Computed values

* the gas-phase dissociative ionization e⁻ + OsF6 → OsF5⁺ + F + 2 e⁻: r2SCAN-D4//ωB97X-D3(BJ) (remark: not checked against measurements) thermodynamic threshold energy at 0 K 14.69 eV
* the reaction Mo((CH3)3CN)2(N(CH3)2)2* → Mo((CH3)3CN)2(CH3NCH2)(N(CH3)2)* + H* on Mo(110) precovered with 9.1 H per nm², 1.75 nm² cell: rev-vdW-DF2 (remark: this method missed its lab check on clean surfaces' barriers) activation energy from the adsorbed reactant 0.39 eV, transition-state energy referenced to the vapour-phase reactant -3.77 eV, transition-state destabilisation relative to the clean surface, both energies referenced to the gas (positive = less stable) 0.49 eV
* an isolated pair of neutral Ga and Mo atoms, lowest electronic state found, classical scattering by the repulsive part of the potential, by centre-of-mass energy: scalar-relativistic CCSD(T) (remark: not checked against measurements) transport cross section at 100 eV 4.27 Å², transport cross section at 300 eV 2.64 Å², transport cross section at 1000 eV 1.43 Å²
* amorphous In-Ga-Zn oxide (In:Ga:Zn = 1:3:6), Zn atom (neighbours O at 1.94, 2.00 and 2.03 Å; H at 1.67 Å; nearest metal Zn at 2.75 Å; 1.67 Å from the defect) at an O vacancy holding one H (charge +1; as H on metal; the missing O was bonded to 1 Ga and 3 Zn; nearest metals Zn at 1.8 Å, Zn at 1.9 Å, Zn at 2.3 Å, Ga at 2.8 Å and Zn at 3.3 Å): r2SCAN (remark: not checked against measurements; a learned potential made the glass; without the cell's charged background, about 0.2 eV higher per unit of positive charge; with the core hole its sign may differ) Zn 1s BE shift (initial state only) vs. mean Zn BE of the defect-free film 0.81 eV, defect-induced initial-state shift in the Zn 1s binding energy of the same atom 0.56 eV
* (10-10) surface of AlN with one NH2 group bonded to each outermost aluminum and one hydrogen atom to each outermost nitrogen, band of the symmetric N-H stretch of weakly hydrogen-bonded NH2 bonded to Al (6 modes per cell), 0.9 nm² cell: rev-vdW-DF2 mean bond length ⟨r⟩ of the stretching bonds 1.025 Å
* bare TiN(100), tetrakis(dimethylamido)hafnium adsorbed on a full inhibitor layer of acetylacetone (enol) (bound by Hacac → C5H7O2* + ½ H2; 3.4 per nm²), 1.78 nm² cell, gas at 10 Pa: transition-state theory on optB88-vdW//r2SCAN+rVV10 (remark: not checked against measurements; its electronic state is in doubt; with estimated vibrations) log10 of the fractional coverage of physisorbed or chemisorbed intact molecules in equilibrium with the gas at 250 °C, not counting reactions -7.4
* water attack on the SiN_x model cluster Si(NH2)2(OH)-NHSiH3 in the aqueous phase with rupture of the Si–N bond, 3 further explicit waters, in pure water, associative path: ωB97M-V/SMD//B3LYP-D4 (remark: this method missed its lab check; in ωB97M-V/SMD it lies below a neighboring minimum, so is no barrier from that side) relative Gibbs energy of TS2 (2 H transfers, 25 °C, separated reactants = 0) 55.3 kJ mol⁻¹, free energy of the H-transfer transition state TS4 relative to the isolated reactants at 25 °C 26.3 kJ mol⁻¹
* GaF3(01-12) at its sixfold site, reaction GaCl2* + F* + SiCl4(g) → GaCl3* + SiFCl3(g) at a top Ga atom (originally bonded to 6 F), 2.01 nm² cell: r2SCAN+rVV10 (remark: not checked against measurements; a state may be metastable) reaction energy of ligand uptake 0.08 eV
* cubic CaF2 [Fm-3m], fluorite-type structure, in shear on (001) along [100], other stresses relaxed: PBEsol (remark: past the first instability in r2SCAN) true stress in shear at 24.5% strain 7.70 GPa, true stress in shear at 28% strain 8.55 GPa, true stress in shear at 31.5% strain 9.25 GPa, true stress in shear at 35% strain 9.75 GPa, true stress in shear at 38.5% strain 10.0 GPa, true stress in shear at 42% strain 10.0 GPa
* hexagonal Ru [P6_3/mmc], free-standing (11-20) slab, 1.22 nm thick,, 9 atomic layers, 300 K, current along [0001]: PBEsol + non-self-consistent spin-orbit coupling on rescaled r2SCAN geometries (remark: not checked against measurements; functionals differ widely on its moments) conductance per unit width in the ballistic limit (Fermi energy shifted by -0.2 eV) 17.2 G₀/nm, conductance per unit width in the ballistic limit (Fermi energy shifted by -0.1 eV) 15.8 G₀/nm, conductance per unit width in the ballistic limit (Fermi energy shifted by +0.1 eV) 17.2 G₀/nm, conductance per unit width in the ballistic limit (Fermi energy shifted by +0.2 eV) 17.6 G₀/nm
* isolated slab with 8 metal-atom layers built from bulk ferroelectric Pca21 ZrO2 in the (001) orientation, polar axis c, with 1 × (OH⁻ added on the positive face and H⁺ added on the negative face) per 27 Å² cell: r2SCAN+rVV10 (remark: not checked against measurements; sensitive to the arrangement of H; the k-mesh can miss a band edge) ionization energy I at the face with positive polarization charge 6.57 eV, ionization energy of the negative polar surface 6.44 eV, E_ea (positively polarised face) 2.79 eV, EA (negative polar face) 2.66 eV, calculated E_gap (counting any surface states) 3.78 eV
* a-Al2O3 (7.2 OH/nm²), reaction O-H* + MoCp2H2 → O-MoH2(C5H5)* + CpH (MoCp2H2 = bis(cyclopentadienyl)dihydridomolybdenum) at a full inhibitor layer of bis(dimethylamino)dimethylsilane (bound by SiMe2(NMe2)2 + H* → SiC4H12N* + C2H7N; 1.8 per nm²), less one molecule per cell,, 1.11 nm² cell, gas at 10 Pa: transition-state theory on rev-vdW-DF2//r2SCAN+rVV10 (remark: not checked against measurements; one patch of a glass that a learned potential made; the slab has a lower form; with estimated vibrations) log10(r_net / s⁻¹) per site at 150 °C, competing reactions neglected -11.7, log10(r_net / s⁻¹) per site at 250 °C, competing reactions neglected -9.8, log10(r_net / s⁻¹) per site at 350 °C, competing reactions neglected -8.5
* wurtzite Ga0.75Sc0.25N containing 16.7 at.% yttrium relative to total cations, stress-free, one quasi-random Ga28Sc12Y8N48 cell: LDA (remark: not checked against measurements) electromechanical coupling coefficient k_t² 18.8 %
* Si3N4 (amorphous, 4.3 NH2 + 4.3 NH per nm²), intact adsorbed AlEt3, coverage 0.86 per nm²: r2SCAN on r2SCAN+rVV10 geometries (remark: one small patch, and a learned potential made the glass; the surface is metastable, as it has a lower form) adsorbate-induced vacuum level shift relative to the adsorbate-free surface 1.10 eV
* RuAl [Pm-3m], step along [1-10] on the (110) surface, unreconstructed, one layer high, from the vicinal (4 4 -1) surface with terraces 11.9 Å wide, lowest-energy edge termination in PBEsol at midway chemical potentials, whose least coordinated atom is Al with 7 neighbours, with 0.5 more Al atoms per period than the crystal and its terraces would have: r2SCAN+rVV10 on rescaled PBEsol geometries (remark: this method missed its lab check; not converged with the slab's thickness or the k-mesh) step-edge formation energy per repeat (Δμ at the centre of the window between the elemental limits) 213 meV, step energy per unit length at chemical potentials midway between the pure-element limits 50.4 meV/Å, step energy per repeat unit under Ru-rich conditions (Δμ_Ru = 0 relative to elemental Ru) 563 meV, step energy per repeat unit under Al-rich conditions (Δμ_Al = 0 relative to elemental Al) -138 meV
* wurtzite BeO [P63mc], interstitial F, charge -1, no free-carrier scattering, 1e20 defects/cm³, averaged over directions: PBEsol (partly with r2SCAN force constants) + T-matrix and Boltzmann transport (remark: the same calculation in r2SCAN missed its lab check on dopants that give free carriers; the defect's scattering is probably a little low) lattice thermal conductivity at 300 K with defect scattering from force-constant changes only (defect mass neglected) 156 W/m·K